Q: What does LDA give for a (001) thin film of manganese selenide (about 10 Å thick, with zinc in place of the outermost manganese)?
A: The magnetic moment per atom is 1.01 μ_B/atom.

Q: What does WC give for a (100) slab of GeMnSn in P4/nmm (6.5-Å-thick slab) (remark: not the ground state)?
A: The magnetic moment per atom is 0.89 μ_B/atom.

Task: estimate the PBEsol result for a (110) slab of Au2BaMn in P4/mmm (4.9-Å-thick slab).
Answer: magnetic moment per atom 1.19 μ_B/atom

Task: estimate the PBE result for yttrium nickelate in Pnma.
Answer: magnetic moment per atom 0.19 μ_B/atom